Calculated properties

gas-phase dissociation SiPh(OMe) → SiPh + OCH3 by B2GP-PLYP-D3(BJ)//ωB97X-D3(BJ) (remark: not checked against measurements) -> energy required to break the bond at T = 0 K 4.66 eV
gas-phase dissociation AlMe2(NEtMe) → AlMe2 + NEtMe by CCSD(T)//ωB97X-D3(BJ) (remark: not checked against measurements) -> energy required to break the bond at T = 0 K 4.13 eV
the gas-phase dissociation Co(CO)2(NO)(NCMe) → Co(CO)2(NO) + MeCN, NCMe: acetonitrile by PBE0-D3(BJ)//ωB97X-D3(BJ) (remark: not checked against measurements) -> energy required to break the bond at T = 0 K 0.97 eV
gas-phase dissociation tBuCl → CH3CCl(CH2)CH3 + H, parent molecule: tert-butyl chloride by ωB97M-V//ωB97X-D3(BJ) (remark: not checked against measurements) -> energy required to break the bond at T = 0 K 4.31 eV
gas-phase dissociation SnH2(tBu) → SnH(tBu) + H by PBE0-D3(BJ)//ωB97X-D3(BJ) (remark: not checked against measurements) -> energy required to break the bond at T = 0 K 2.05 eV
the gas-phase dissociation ZnCl(OMe) → ZnCl + OCH3 by r2SCAN-D4//ωB97X-D3(BJ) (remark: not checked against measurements) -> energy required to break the bond at T = 0 K 3.27 eV
O atom loss from gaseous InO$_{2}$ to form InO by r2SCAN-D4//ωB97X-D3(BJ) (remark: not checked against measurements) -> energy required to break the bond at T = 0 K 2.77 eV
removal of one hydrogen atom from a free CF$_{3}$CH=CHF molecule to leave CF$_{3}$CCHF, parent molecule: (E)-1,3,3,3-tetrafluoropropene by CCSD(T)//ωB97X-D3(BJ) (remark: not checked against measurements) -> energy required to break the bond at T = 0 K 5.00 eV
the gas-phase dissociation AlHMe2 → AlMe2 + H by B2GP-PLYP-D3(BJ)//ωB97X-D3(BJ) (remark: not checked against measurements) -> energy required to break the bond at T = 0 K 3.54 eV
gas-phase dissociation GeCl3(Me-amd) → GeCl2(Me-amd) + Cl, Me-amd: N,N'-dimethylacetamidinato by ωB97M-V//ωB97X-D3(BJ) (remark: not checked against measurements) -> energy required to break the bond at T = 0 K 3.76 eV
F atom loss from gaseous ZrF$_{4}$ to form ZrF$_{3}$ by CCSD(T)//ωB97X-D3(BJ) (remark: not checked against measurements) -> energy required to break the bond at T = 0 K 6.75 eV
gas-phase dissociation SnPhCl3 → SnCl3 + Ph by B2GP-PLYP-D3(BJ)//ωB97X-D3(BJ) (remark: not checked against measurements) -> energy required to break the bond at T = 0 K 3.37 eV
gas-phase dissociation Ir(EtCp)(C2H4) → Ir(C2H4) + EtCp by PBE0-D3(BJ)//ωB97X-D3(BJ) (remark: not checked against measurements) -> energy required to break the bond at T = 0 K 3.97 eV
the gas-phase dissociation HiPr-fmd → CH3CHNCHNHCH(CH3)2 + CH3, parent molecule: N,N'-diisopropylformamidine by r2SCAN-D4//ωB97X-D3(BJ) (remark: not checked against measurements) -> energy required to break the bond at T = 0 K 2.82 eV
the gas-phase dissociation InH(NH3) → In(NH3) + H by r2SCAN-D4//ωB97X-D3(BJ) (remark: not checked against measurements) -> energy required to break the bond at T = 0 K 2.51 eV
gas-phase dissociation Al(iBu) → Al + iBu by ωB97M-V//ωB97X-D3(BJ) (remark: not checked against measurements) -> energy required to break the bond at T = 0 K 2.87 eV
Cl atom loss from gaseous SnClBr to form SnBr by ωB97M-V//ωB97X-D3(BJ) (remark: not checked against measurements) -> energy required to break the bond at T = 0 K 3.87 eV
the gas-phase dissociation MoCpMe2 → MoCpMe + CH3 by r2SCAN-D4//ωB97X-D3(BJ) (remark: not checked against measurements; a ground state's spin is unsure) -> energy required to break the bond at T = 0 K 2.24 eV
F atom loss from gaseous CFClBr$_{2}$ to form CClBr$_{2}$ by CCSD(T)//ωB97X-D3(BJ) (remark: not checked against measurements) -> energy required to break the bond at T = 0 K 4.43 eV
reaction Co(CO)(NO)(g) → Co(CO)(g) + NO(g) by CCSD(T)//ωB97X-D3(BJ) (remark: not checked against measurements; some of this molecule's thresholds have a large triples correction) -> energy required to break the bond at T = 0 K 2.07 eV
the gas-phase dissociation IrO2F2 → IrOF2 + O by B2GP-PLYP-D3(BJ)//ωB97X-D3(BJ) (remark: not checked against measurements; spin-contaminated) -> energy required to break the bond at T = 0 K 3.12 eV
gas-phase dissociation B(OMe)2 → B(OMe) + OCH3 by B2GP-PLYP-D3(BJ)//ωB97X-D3(BJ) (remark: not checked against measurements) -> energy required to break the bond at T = 0 K 3.68 eV
gas-phase dissociation SiEtCl3 → SiEtCl2 + Cl by ωB97M-V//ωB97X-D3(BJ) (remark: not checked against measurements) -> energy required to break the bond at T = 0 K 4.88 eV
Br atom loss from gaseous CoBr(CO) to form Co(CO) by ωB97M-V//ωB97X-D3(BJ) (remark: not checked against measurements; spin-contaminated) -> energy required to break the bond at T = 0 K 4.10 eV
gas-phase AlCl2(NSi2H6) fragmenting into AlCl(NSi2H6) and atomic chlorine by PBE0-D3(BJ)//ωB97X-D3(BJ) (remark: not checked against measurements) -> energy required to break the bond at T = 0 K 4.91 eV
reaction MoCl$_{4}$(NH$_{2}$)(g) → MoCl$_{4}$(g) + NH$_{2}$(g) by PBE0-D3(BJ)//ωB97X-D3(BJ) (remark: not checked against measurements) -> energy required to break the bond at T = 0 K 2.11 eV
Br atom loss from gaseous ReBr$_{4}$ to form ReBr$_{3}$ by B2GP-PLYP-D3(BJ)//ωB97X-D3(BJ) (remark: not checked against measurements) -> energy required to break the bond at T = 0 K 2.91 eV
Cl atom loss from gaseous TiCl$_{3}$(NC$_{4}$H$_{8}$) to form TiCl$_{2}$(NC$_{4}$H$_{8}$), ligand: pyrrolidino by PBE0-D3(BJ)//ωB97X-D3(BJ) (remark: not checked against measurements) -> energy required to break the bond at T = 0 K 4.12 eV
Br atom loss from gaseous PBr$_{2}$ to form PBr by B2GP-PLYP-D3(BJ)//ωB97X-D3(BJ) (remark: not checked against measurements) -> energy required to break the bond at T = 0 K 2.63 eV
gas-phase dissociation BMe2(PH3) → BMe(PH3) + CH3 by CCSD(T)//ωB97X-D3(BJ) (remark: not checked against measurements; a ground state's spin is unsure) -> energy required to break the bond at T = 0 K 3.91 eV
the gas-phase dissociation MgCl(NCO) → MgCl + NCO by B2GP-PLYP-D3(BJ)//ωB97X-D3(BJ) (remark: not checked against measurements) -> energy required to break the bond at T = 0 K 4.80 eV
gas-phase dissociation InMe(NMe2)2 → InMe(NMe2) + NMe2 by PBE0-D3(BJ)//ωB97X-D3(BJ) (remark: not checked against measurements) -> energy required to break the bond at T = 0 K 2.32 eV